| crystal | space group | functional | result |
|---|---|---|---|
| Ca3MgTcO6 | R-3c, No. 167 | HSE06 | calculated bandgap 3.30 eV |
| Sr2ZnGeS5 | C2/c, No. 15 | r2SCAN | volume 24.5 Å^3/atom |